DFT results

compound  functional  remark  reaction energy with each species adsorbed separately [eV]
reaction MoCp(CO)2(NO)* → MoCp(CO)2* + NO* on Mo(111)  optB88-vdW//rev-vdW-DF2  this method puts whole depositions too far uphill  -0.05
decomposition of surface-bound CH3NH to surface-bound CH3N and hydrogen adatom on Ru(0001)  optB88-vdW//rev-vdW-DF2  not checked against measurements  -0.81